DFT results

With PET-MAD, we obtain for Hf2SbAs in P6_3/mmc (temperature: 1800) a thermal expansion anisotropy (α_max − α_min along the cell axes) from 300 K to 1800 K in MD with a universal potential of 3.4 ×10⁻⁶ K⁻¹.